Simulation summary

Calculations on Pr3Rh2Ge3 (Cmcm) (no spin) with r2SCAN meta-GGA yield a ρ of 7.92 g/cc and a Fermi-level density of states of 0.579 per eV per atom.

With DFT (PBEsol), we obtain for SnFe<sub>3</sub>C (Pm-3m, cubic) a ρ of 9.16 g/cc, a decomposition energy ΔE<sub>d</sub> (compound minus competing phases) of -24 meV/atom and a Fermi-level density of states of 0.70 per eV per atom.

Calculations on InVTi<sub>2</sub> (P4/mmm, tetragonal) with r2SCAN meta-GGA yield a ρ of 6.24 g/cc, a decomposition energy ΔE<sub>d</sub> (compound minus competing phases) of -21 meV/atom, an E<sub>coh</sub> per atom of 4.30 eV/atom and a Fermi-level density of states of 0.67 per eV per atom.

Calculations on Sr2BN2Br (R-3m) with r2SCAN meta-GGA yield a ρ of 3.75 g/cc, a decomposition energy ΔE<sub>d</sub> (compound minus competing phases) of -43 meV/atom and an E<sub>coh</sub> per atom of 5.06 eV/atom. In the lab, Sr2BN2Br (trigonal) shows a density of 3.77 g/cm³ (X-ray density).

With r2SCAN+rVV10, we obtain for In<sub>2</sub>CuLiS<sub>4</sub> (I-4, tetragonal) a ρ of 4.11 g/cc, a decomposition energy ΔE<sub>d</sub> (compound minus competing phases) of 5 meV/atom and an E<sub>coh</sub> per atom of 3.79 eV/atom.

With r2SCAN meta-GGA, we obtain for TaAlO<sub>4</sub> (Pbcn, orthorhombic) a ρ of 7.52 g/cc, a decomposition energy ΔE<sub>d</sub> (compound minus competing phases) of -27 meV/atom and an E<sub>coh</sub> per atom of 7.03 eV/atom. Experiment gives it a density of 7.47 g/cm³ (alumotantite).

Calculations on Li<sub>2</sub>NaSb (Fm-3m, cubic) with r2SCAN+rVV10 yield a ρ of 3.38 g/cc, a decomposition energy ΔE<sub>d</sub> (compound minus competing phases) of -15 meV/atom and an E<sub>coh</sub> per atom of 2.49 eV/atom.

Calculations on HgBeTe2 (I-42d) with r2SCAN+rVV10 yield a ρ of 6.97 g/cc, a decomposition energy ΔE<sub>d</sub> (compound minus competing phases) of 13 meV/atom and an E<sub>coh</sub> per atom of 2.71 eV/atom.

With r2SCAN+rVV10, we obtain for SbSeI (Pnma) a ρ of 5.66 g/cc, a decomposition energy ΔE<sub>d</sub> (compound minus competing phases) of -42 meV/atom and an E<sub>coh</sub> per atom of 2.68 eV/atom. In the lab, it shows a density of 5.8 g/cm³ (single crystal).

Calculations on KMn3O6 (C2/c) with r2SCAN+U yield a ρ of 3.51 g/cc and a decomposition energy ΔE<sub>d</sub> (compound minus competing phases) of 8 meV/atom.

Calculations on alpha-Zn<sub>2</sub>BaAs<sub>2</sub> with r2SCAN+rVV10 yield a ρ of 6.09 g/cc, a decomposition energy ΔE<sub>d</sub> (compound minus competing phases) of -121 meV/atom and an E<sub>coh</sub> per atom of 3.18 eV/atom.

With DFT (PBEsol), we obtain for InRu<sub>3</sub>V<sub>2</sub> (P4/mmm, tetragonal) a ρ of 10.13 g/cc, a decomposition energy ΔE<sub>d</sub> (compound minus competing phases) of -6 meV/atom and a Fermi-level density of states of 0.92 per eV per atom.